r²SCAN predicts that In replacing Hf near the interface of an amorphous HfO<sub>2</sub> layer on amorphous In<sub>3</sub>GaZn<sub>2</sub>O<sub>8</sub> (within a-HfO<sub>2</sub>, 1.2 Å beyond interface 2, first shell of 6 O) (remark: one site in one model; a metastable level in HSE06; involves a charge at which the stack's own anions bond to each other; the same calculation in HSE06 missed its lab check) has a (+1/0) charge transition level above the VBM of amorphous In<sub>3</sub>GaZn<sub>2</sub>O<sub>8</sub> of 0.44 eV. harmonic transition-state theory on r2SCAN+rVV10//rev-vdW-DF2 predicts that the decomposition of surface-bound CH<sub>3</sub>CH(CH<sub>3</sub>)OH to surface-bound CH<sub>3</sub>CH(CH<sub>3</sub>)O and H on Mo(110) with 10.7 coadsorbed O atoms per nm² (supercell area of 1.12 nm²) (remark: the same calculation in rev-vdW-DF2 missed its lab check on clean surfaces' barriers; the layer has a lower arrangement that the search missed; any barrier to entering the layer is left out; may be too fast, as any rise to the separated fragments isn't counted) has a log10 of the reactive uptake coefficient at 300 °C, excluding site blocking by the layer of 0.0. HISS gives a Si–C defect pair (SiHf–CO) in baddeleyite-type hafnium(IV) oxide (O site surrounded by 3 Hf atoms averaging 2.08 Å away, m<sub>tot</sub>(q = +3) = 1 μB, m<sub>tot</sub>(q = +2) = 0 μB) (remark: it has rearranged away from the named sites; the host also self-traps holes; such values missed their lab check) an emission bandwidth at 0 K for hole capture by a center of charge +2 of 0.64 eV. r²SCAN gives Al-on-Si substitution near the SiO<sub>2</sub>/polar Al<sub>0.25</sub>Ga<sub>0.75</sub>N interfaces (3.7 Å into a-SiO<sub>2</sub> from interface 1, where SiO<sub>2</sub> meets the metal-polar (0001) face of Al<sub>0.25</sub>Ga<sub>0.75</sub>N, site with 4 bonds to O) (remark: one site in one model; shallow levels aren't counted) a sole stable charge state within the Al<sub>0.25</sub>Ga<sub>0.75</sub>N band gap of -1 e. LAK on r2SCAN geometries predicts that an In atom (with a share of the trapped electrons; neighbours O at 2.09, 2.12, 2.12 and 2.20 Å; nearest metal Ga at 2.81 Å; 2.05 Å from the defect) at an O vacancy with one H 2.5 Å away (charge -1; as H on metal; the missing O was bonded to 3 In and 1 Ga; the metals nearest to the vacant site are Ga at 1.6 Å, In at 2.1 Å, In at 2.2 Å, In at 2.4 Å and In at 3.6 Å) in amorphous multicomponent oxide with In, Ga and Zn cations in a mole ratio of 10:1:1 (remark: such values missed their lab check, which had only other elements; a learned potential made the glass; the structure isn't a minimum in HSE06; metals trap two of the electrons, and in HSE06 such forms are almost never as stable as charge +1) has an indium-115 quadrupolar coupling C_Q of 211 MHz and a quadrupolar asymmetry of 0.19. r²SCAN predicts that an O atom (bonded to 3 Ga; 2.70 Å from the defect) at an O vacancy holding one H (charge +1; as H on metal; the missing O was bonded to 3 Ga; nearest metals Ga at 1.9 Å, Ga at 2.2 Å, Ga at 2.5 Å, Ga at 3.4 Å and Ga at 3.4 Å) in amorphous InGaO_x (In/Ga = 1/5) (remark: not checked against measurements; a learned potential made the glass; includes a lasting rearrangement of the glass; without the cell's charged background, about 0.2 eV higher per unit of positive charge; with the core hole its sign may differ) has an O 1s binding energy shift in the initial-state approximation, relative to the O mean in the pristine film of 0.19 eV and a change in the atom's initial-state O 1s binding energy on introducing the defect of 0.48 eV. r²SCAN gives an O atom (bonded to 3 Ga; 3.42 Å from the defect) at interstitial H (charge +1; as a hydroxyl; nearest metals Ga at 2.5 Å, Ga at 2.5 Å, Ga at 2.6 Å, Ga at 2.8 Å and Ga at 2.8 Å) in amorphous Ga<sub>2</sub>O<sub>3</sub> (remark: not checked against measurements; a learned potential made the glass; without the cell's charged background, about 0.2 eV higher per unit of positive charge; with the core hole its sign may differ) an O 1s binding energy shift in the initial-state approximation, relative to the O mean in the pristine film of -0.08 eV and a change in the atom's initial-state O 1s binding energy on introducing the defect of -0.12 eV. RPBE on r2SCAN geometries predicts that substitutional Ag on the Ti site in amorphous Ti<sub>42</sub>Si<sub>8</sub>N<sub>50</sub> (averaged over sites) (remark: not checked against measurements; a learned potential made the glass; only 2 sites gave a value; sites were chosen for an easy hop of the host's atom) has a binding energy with an adjacent titanium vacancy, positive when binding is favorable of -0.23 eV. RPBE ΔSCF on r2SCAN+rVV10 geometries gives a surface Ta atom (bonded to 10 Ta, and to O and C of the adsorbate; 0.1 Å above the adsorbate-free surface's top heavy atom; one of 5 alike) beside the adsorbed product of the step Mo(CO)6 → Mo(CO)5* + CO* on clean (110) surface of tantalum (θ = 0.81 nm⁻²) (remark: its lab check passed, but had no case like this; the product may have lower forms) a Ta 4f7/2 binding energy (referenced to the Fermi level, calibrated to one measured line) of 22.25 eV and a Ta 4f7/2 binding energy shift relative to the substrate peak of 0.68 eV. r²SCAN gives an O atom (bonded to 3 Zn; 2.98 Å from the defect) at interstitial H (charge +1; as a hydroxyl; nearest metals Zn at 2.5 Å, Ga at 2.5 Å, Zn at 2.6 Å, Zn at 2.9 Å and Zn at 3.1 Å) in amorphous Ga-Zn oxide (Ga:Zn = 1:2) (remark: such values missed their lab check; a learned potential made the glass) a ¹⁷O quadrupolar coupling constant C_Q of 4.39 MHz and a quadrupolar asymmetry of 0.35. r2SCAN+rVV10 gives tetragonal (P42/nmc) HfO2 with Tm on 6.25% of the cation sites and compensating vacancies on 1.56% of the O sites (stress-free, one quasi-random Hf30Tm2O63 cell) (remark: not checked against measurements) an average ion-clamped dielectric constant ε<sub>∞</sub> of 4.72. PBEsol on HSE06 geometries predicts that a Mn dopant on a Si site (MnSi) in disilicon dinitride oxide (Cmc2<sub>1</sub>) (charge 0, spin 3/2, about C1 symmetry, nucleus: Si with 1 O at 1.62 Å and 3 N at 1.70 to 1.73 Å, 3.02 Å from the atom with the most spin) (remark: the isotropic part lacks core polarization) has an isotropic hyperfine constant a(²⁹Si) of -8.12 MHz and a b(²⁹Si) (A∥ = a + 2b) of -0.78 MHz. LAK ΔSCF on r2SCAN geometries gives a Ga atom (with a share of the trapped electrons; neighbours O at 1.83, 1.86 and 1.91 Å; nearest metal In at 2.64 Å; 3.37 Å from the defect) at interstitial H (charge -1; as a hydroxyl; nearest metals In at 2.6 Å, In at 2.8 Å, In at 2.8 Å, In at 2.8 Å and Ga at 2.8 Å) in amorphous In-Ga oxide (In:Ga = 2:1) (remark: not checked against measurements; a learned potential made the glass; metals trap two of the electrons, and in HSE06 such forms are almost never as stable as charge +1; includes a lasting rearrangement of the glass; without the cell's charged background, about 0.2 eV higher per unit of positive charge) a Ga 2p core-level binding energy shift relative to the Ga average in the defect-free film of -0.24 eV. HSE06 on r2SCAN+rVV10 geometries predicts that ZB GaN containing 4.17% magnesium and 4.17% tin (cation basis) (unstressed, disorder represented by a single Ga<sub>44</sub>Mg<sub>2</sub>Sn<sub>2</sub>N<sub>48</sub> quasirandom cell) (remark: this method missed its lab check) has a calculated band gap E<sub>g</sub> (counting any defect levels) of 2.54 eV. r2SCAN+rVV10 predicts that a polar o-phase (Pca21) Hf<sub>0.5</sub>Zr<sub>0.5</sub>O<sub>2</sub> (010) film with 6 layers of metal ions and vacuum on both sides (polar axis c, Hf and Zr in alternate planes, 2×1 cell, bare, doped with 2 N for O and 1 O vacancy per 53 Å² cell, dopants in the middle layers) (remark: not checked against measurements; the doped film is only metastable; includes a rearrangement of a face) has a N solution energy E<sub>sol</sub> (NH<sub>3</sub> as source, H<sub>2</sub>O as by-product) of 2.836 eV per N and an unsigned change in vacuum-level step relative to the undoped film of 0.01 eV. B2GP-PLYP-D3(BJ)//ωB97X-D3(BJ) predicts that the gas-phase dissociation MgCl(NiPr2) → Mg(NiPr2) + Cl (remark: not checked against measurements) has a dissociation energy at 0 K of 4.90 eV. r2SCAN on r2SCAN+rVV10 geometries predicts that an I atom (in H2ISi; bonded to Si) of reacted SiH2I2 (split into H2ISi (on O) and I (on In)) on bare (111) slab of bixbyite-phase In<sub>2</sub>O<sub>3</sub> (θ = 0.56 nm⁻²) (remark: other products may be lower) has an initial-state Bader charge of I (no core hole) of -0.57 e, a q<sub>Bader</sub>(I) with the core hole (hole charge included) of 0.09 e and a change in adsorbate Bader electron population from the ground state to the core-hole state (overestimates electron transfer) of 0.20. r²SCAN gives F_i near the a-HfO<sub>2</sub>/a-InGaZn<sub>4</sub>O<sub>7</sub> interface (0.4 Å from interface 2 in a-InGaZn<sub>4</sub>O<sub>7</sub>, bonded to 2 Hf for q = +1 and to 1 Hf for q = -1) (remark: one site in one model; a metastable level in HSE06; the glass itself may hold the carrier; includes a wider rearrangement of the stack; involves a charge at which the stack's own anions bond to each other; the defect moves or rebonds away from this site; not converged with the cell's size; the same calculation in HSE06 missed its lab check) a (+1/0) charge transition level above the VBM of amorphous InGaZn<sub>4</sub>O<sub>7</sub> of 1.31 eV. r²SCAN predicts that an As vacancy with added H near the interface of Al<sub>2</sub>O<sub>3</sub> on cation-terminated In<sub>0.5</sub>Ga<sub>0.5</sub>As(001) (2.0 Å inside In<sub>0.5</sub>Ga<sub>0.5</sub>As from interface 1, the cation-terminated top In<sub>0.5</sub>Ga<sub>0.5</sub>As (001) surface capped by Al<sub>2</sub>O<sub>3</sub>) (remark: one site in one model; includes a wider rearrangement of the stack; not checked against measurements) has a binding energy of H relative to a free H atom (positive if bound), charge state 0 before and after binding of 2.64 eV, an E<sub>b</sub> vs. free H atom (E<sub>F</sub> = E<sub>V</sub> of In<sub>0.5</sub>Ga<sub>0.5</sub>As, positive when bound) of 2.21 eV, an energy cost of removing the bound H as a free atom with E<sub>F</sub> at mid-gap of In<sub>0.5</sub>Ga<sub>0.5</sub>As of 2.31 eV and an energy gain on capture of a neutral H atom from vacuum (Fermi level at the In<sub>0.5</sub>Ga<sub>0.5</sub>As conduction-band minimum, positive if exothermic) of 2.40 eV. PW6B95-D3(BJ)//ωB97X-D3(BJ) gives an intermediate in the gas-phase ligand-exchange reaction IrF<sub>6</sub> + In(CH<sub>3</sub>)<sub>3</sub> → Ir(CH<sub>3</sub>)F<sub>5</sub> + In(CH<sub>3</sub>)<sub>2</sub>F (quartet state, no reacting bonds besides the old Ir-F and the new In-F) (remark: not checked against measurements; strong spin-orbit coupling is left out) a ΔH(298 K) relative to separated reactants of -202.7 kJ/mol. r2SCAN+rVV10 gives the reaction AlCl3(g) → AlCl2* + Cl* (dissociative adsorption; AlCl2 goes to the N rest atom and Cl to the In adatom) at an adatom and the nearest rest atom (bare In and bare N) on InN (000-1) surface, 2×2, In adatoms, otherwise adsorbate-free (1.30 nm² supercell) (remark: this method missed its lab check on barriers; the saddle may be that of another motion) an energy barrier measured from the adsorbed state of 0.74 eV, a transition state energy with respect to the isolated reactants of -3.68 eV and a reverse activation energy of 0.73 eV. binary-encounter-Bethe (BEB) theory on G0W0 levels//ωB97X-D3(BJ) predicts that gaseous Ge(dmamp) (name: (1-dimethylamino-2-methyl-2-propoxo)germanium) (remark: not checked against measurements) has an electron-impact ionization rate constant (Maxwellian EEDF, T<sub>e</sub> = 2 eV) of 2.5e-15 m³/s, an electron-impact ionization rate constant (Maxwellian EEDF, T<sub>e</sub> = 3 eV) of 1.1e-14 m³/s, an electron-impact ionization rate constant (Maxwellian EEDF, T<sub>e</sub> = 5 eV) of 4.7e-14 m³/s and an electron-impact ionization rate constant (Maxwellian EEDF, T<sub>e</sub> = 10 eV) of 2e-13 m³/s. LAK on r2SCAN geometries predicts that an O atom (bonded to 1 In, 1 Ga and 2 Zn; 2.63 Å from the defect) at an O vacancy with one H 3.5 Å away (charge -1; as H on metal; the missing O was bonded to 3 In and 1 Zn; the metals nearest to the vacant site are Zn at 1.5 Å, Zn at 1.7 Å, Zn at 1.8 Å, Zn at 2.4 Å and Zn at 3.2 Å) in amorphous InGaZnO<sub>4</sub> (remark: such values missed their lab check; a learned potential made the glass; metals trap two of the electrons, and in HSE06 such forms are almost never as stable as charge +1; includes a lasting rearrangement of the glass) has a ¹⁷O quadrupolar coupling constant C_Q of -3.64 MHz. r2SCAN+rVV10 gives the reaction NH2(surface) + 1/2 Br2(g) → Br(surface) + 1/2 N2(g) + H2(g) on partially Br-exchanged AlN(10-10) (4.3 NH<sub>2</sub> per nm² replaced by Br), originally with one NH<sub>2</sub> on each top Al and one H on each top N (0.93 nm² supercell) (remark: not checked against measurements) an avg. reaction energy, zero to current coverage of -0.39 eV.